DFT results

crystal & case & functional & remark & result \\
\hline
elementary step Ni(PF$_{3}$)$_{4}$* → Ni(PF$_{3}$)$_{3}$* + PF$_{3}$* on NiAl(110) (Al/Ni termination) precovered with 4.9 C$_{2}$H$_{5}$ per nm² & surface cell area 1.64 nm² & RPBE//rev-vdW-DF2 & no saddle was found on the path; the reactant is unbound in this method, so this means little & energy barrier of the proposed pathway from the adsorbed reactant 1.52 eV \\
reaction AlH3(N(CH3)3)* → AlH3* + N(CH3)3* on Al-terminated Al3Ti(110) precovered with 3.6 CH3CH(CH3)O per nm² & surface cell area 1.4 nm² & r2SCAN+rVV10//rev-vdW-DF2 & the same calculation in rev-vdW-DF2 missed its lab check on clean surfaces' barriers; the layer rearranges into a higher form than its reference, and a lower one may exist; the barrier may be far too high, as the top wasn't joined to the reactant; no saddle, as the path falls straight to the products & energy barrier of the proposed pathway from the adsorbed reactant 0.70 eV; apparent activation energy along the proposed path, relative to the reactant in the gas phase -0.31 eV \\